We ran r2SCAN+rVV10 on Hg2CdSe2S (Cmc21) and found that its pressure coefficient of the band gap dE_g/dP is 27.4 meV/GPa, its calculated hydrostatic deformation potential of the gap (dE_g/dlnV) is -1.53 eV, its calculated direct-gap volume deformation potential a_V is -1.53 eV and its bulk modulus −V(∂P/∂V) is 56.0 GPa.

When LaFeTeO6 (P-31c) is calculated with r2SCAN+U, the 5d orbital population per La atom (occupied states) is 1.0, the occupied La 5d band center relative to the valence band maximum is -3.10 eV, the 4f orbital population per La atom (occupied states) is 0.2, the occupied La 4f band center relative to the valence band maximum is -2.00 eV, the 3d orbital population per Fe atom (occupied states) is 5.6 and the occupied Fe 3d band center relative to the valence band maximum is -5.55 eV.

We ran r²SCAN on Sr2YGaS5 (Cmc21) and found that its m_e* along a is 0.19 m₀, its electron mass parallel to the c-axis is 0.51 m₀ and its b-axis electron effective mass is 1.4 m₀.

We ran r2SCAN+rVV10 on Br9Cs3SnSr2 (No. 164) and found that its 5p orbital population per Cs atom (occupied states) is 6.0, its occupied Cs 5p band center relative to the valence band maximum is -7.87 eV, its 5s orbital population per Sn atom (occupied states) is 2.0, its occupied Sn 5s band center relative to the valence band maximum is -4.52 eV, its 5p orbital population per Sn atom (occupied states) is 1.4 and its 4p orbital population per Br atom (occupied states) is 5.7.

We ran r2SCAN+rVV10 on Na3Ba2PaSe6 (C2/m) and found that its volume per atom is 30 A^3/atom.

We ran r2SCAN with spin–orbit coupling on VMoSe2S2 (P-6m2) and found that its orbital moment of V for c-axis magnetisation is -0.006 Bohr magnetons and its V orbital moment for magnetization along the b axis is -0.006 Bohr magnetons.

We ran HSE06 on Ga5As3S3 (Pmm2) and found that its calculated band gap E_g is 1.7 eV.

When AgLa2 (No. 140) is calculated with r²SCAN, the interband imaginary permittivity ε″ at 0.5 eV is 114, the interband imaginary permittivity ε″ at 0.75 eV is 80, the interband imaginary permittivity ε″ at 1 eV is 51, the interband imaginary permittivity ε″ at 1.25 eV is 39, the interband imaginary permittivity ε″ at 1.5 eV is 28 and the interband imaginary permittivity ε″ at 2 eV is 16.

When CaIrPd (No. 74) is calculated with r²SCAN, the ε′(633 nm) is -8.6 and the optical dielectric constant (imaginary part, 633 nm) is 21.

When LiCuAl2S4 (I-4) is calculated with r²SCAN, the minimum aluminum–sulfur bond distance d_min is 2.26 angstrom, the minimum copper–sulfur bond distance d_min is 2.33 angstrom and the minimum lithium–sulfur bond distance d_min is 2.39 angstrom.

When Bi8Ca4Ni3 (No. 115) is calculated with r2SCAN+rVV10, the 3d orbital population per Ni atom (occupied states) is 9.0, the Ni 3d-band center vs. E_F (occupied states) is -1.74 eV, the 6s orbital population per Bi atom (occupied states) is 1.8, the Bi 6s-band center vs. E_F (occupied states) is -10.95 eV, the 6p orbital population per Bi atom (occupied states) is 3.8 and the Bi 6p-band center vs. E_F (occupied states) is -2.57 eV.

When BaO6SrWY (No. 3) is calculated with r2SCAN+U, the electron density-of-states effective mass is 1.2 m₀, the 300 K effective density of conduction-band states N_C is 3.4e+19 per cm³, the ΔE to next CB (same spin) is 0.02 eV, the opposite-spin CB edge relative to the overall CB minimum is 0.43 eV, the m_h* is 3.8 m₀ and the m_h* (DOS) is 4.8 m₀.

When LaFeCoAs2 (I-4m2) is calculated with r²SCAN, the magnitude of the As quadrupole coupling constant is 31.1 MHz and the highest pure quadrupole resonance frequency of arsenic is 16.6 MHz.

When BiPdRh (No. 129) is calculated with r²SCAN, the reflectance at 450 nm is 54 %, the reflectance at 550 nm is 57 %, the reflectance at 633 nm is 63 % and the reflectance at 650 nm is 65 %.

We ran r²SCAN on F2OPb2 (No. 137) and found that its r2SCAN band gap without spin-orbit coupling is 3.30 eV.

We ran r2SCAN+rVV10 on CdCl2Cs2F2 (No. 139) and found that its formation energy is -2.4 eV/atom.

We ran r²SCAN on Ag3Sc4Zn (No. 123) and found that its shear elastic modulus is 39.2 GPa, its tensile modulus is 102 GPa, its Poisson's ratio is 0.30, its mass per unit volume is 6.04 g/cm^3, its bulk modulus −V(∂P/∂V) is 87.3 GPa and its elastic anisotropy index Aᵁ is 0.80.

We ran r²SCAN on D022 HfGa3 (I4/mmm) and found that its mean atoms-in-molecules (AIM) basin volume for Hf is 14.9 Å^3 and its mean atoms-in-molecules (AIM) basin volume for Ga is 17.4 Å^3.

We ran r²SCAN on Ir8MnY3 (No. 160) and found that its formation energy is -0.7 eV/atom.

When ScZrN2 (R-3m) is calculated with r²SCAN, the Sc 3d partial density of states at the Fermi level per eV per Sc atom is 0.28, the Zr 4d partial density of states at the Fermi level per eV per Zr atom is 0.49 and the N 2p partial density of states at the Fermi level per eV per N atom is 0.089.

When Ti5GaSi2 (I4/mcm) is calculated with r²SCAN, the Ti 3d partial density of states at the Fermi level per eV per Ti atom is 0.92, the Ga 4s partial density of states at the Fermi level per eV per Ga atom is 0.013, the Ga 4p partial density of states at the Fermi level per eV per Ga atom is 0.17 and the Si 3p partial density of states at the Fermi level per eV per Si atom is 0.068.

When Cl8Tl2Zn3 (No. 12) is calculated with r2SCAN+rVV10, the minimum zinc–chlorine bond distance d_min is 2.22 angstrom and the minimum thallium–chlorine bond distance d_min is 3.09 angstrom.

We ran r²SCAN on Ba3OsN3 (P63/m) and found that its net spin moment is 0.0 μB per atom.

When Ga3Ir2Rh (No. 123) is calculated with r²SCAN, the mean Bader charge on rhodium atoms is -0.64 e, the mean Bader charge on iridium atoms is -0.89 e and the mean Bader charge on gallium atoms is 0.81 e.